First-principles data

r2SCAN+rVV10 run on molybdenum sulfide MoS₂ in P6₃/mmc, 2H polytype, in shear on (0001) along [2-1-10], other stresses relaxed finished: true shear stress τ at γ = 1.4% = 0.21 GPa, true shear stress τ at γ = 3.5% = 0.49 GPa, true shear stress τ at γ = 5.2% = 0.62 GPa, true shear stress τ at γ = 6.1% = 0.65 GPa, true shear stress τ at γ = 7% = 0.65 GPa, true shear stress τ at γ = 7.9% = 0.64 GPa
r2SCAN on HSE06 geometries run on cubic diamond (C), S-Mg pair (S_C–Mg_C), charge -1, spin 1/2, about Cs symmetry, nucleus: C with 4 C at 1.54 to 1.55 Å, 3.07 Å from the atom with the most spin (remark: this charge is never the stable one; probably depends on the cell's size; in a test radical the isotropic part was over 25% off the all-electron value) finished: ¹³C Fermi contact term a = 34.1 MHz, dipolar ¹³C hyperfine coupling constant T (A∥ = a_iso + 2T) = 0.95 MHz
r2SCAN ΔSCF on r2SCAN+rVV10 geometries run on bare TiN(100), surface Ti atom (bonded to 5 N, and to Cl of the adsorbate; level with the adsorbate-free surface's top heavy atom; one of 3 alike) beside reacted GaCl3 (split into ClGa (on Ti) and 2 × Cl (on Ti)), coverage 0.86 per nm² (remark: its lab check passed, but had no case like this; its calibration, in a metal, may not carry over; other products may be lower) finished: Ti 2p3/2 core-level binding energy (CLBE, Fermi-level reference, aligned to one measured peak) = 455.13 eV
HSE06 run on monoclinic HfO2 in P21/c, Ca on Hf's site next to Nb on Hf's site, charge -2, spin 1/2, about C1 symmetry, nucleus: Hf with 7 O at 2.04 to 2.24 Å, 3.59 Å from the atom with the most spin finished: Voronoi atomic spin population ρ = 0.001 electrons, d-orbital spin population in the atom's PAW sphere = 0.001 electrons
HSE06 run on zinc-blende CdTe in F-43m, Gd on Cd's site (remark: this method missed its lab check) finished: max. stable charge state q = 1 e, q_min (lowest stable charge state) = 0.00 e
HSE06 run on tetragonal (P42/nmc) Hf0.5Zr0.5O2 with Al on 6.25% of the cation sites and P on 6.25% of the cation sites, stress-free, one quasi-random Hf14Zr14Al2P2O64 cell (remark: not checked against measurements; the tetragonal cell is distorted, and is tetragonal only on average) finished: calculated Eg (counting any defect levels) = 5.83 eV
RPBE//rev-vdW-DF2 run on the reaction Al(CH3)2Cl* → Al(CH3)Cl* + CH3* on Al-terminated RuAl(100) precovered with 2.5 Me-amd per nm², 1.61 nm² cell, Me-amd: N,N'-dimethylacetamidinate (remark: the layer rearranges into a higher form than its reference, and a lower one may exist; the clean surface's cell may differ in width) finished: ETS(covered) − ETS(clean), both relative to the gas phase = 1.51 eV
HSE06-D3(BJ)//r2SCAN+rVV10 run on Si(110) surface with each topmost Si atom bonded to one H atom, etch step (*Si)(*SiH)2Si(OH) + H2O2(g) → (*Si)(*SiH)Si(OH)2 + *SiH(OH) (H2O2 breaking the Si-Si chain bond), 1.25 nm² cell (remark: not checked against measurements) finished: reaction energy ΔEr (product relative to isolated reactants) = -4.00 eV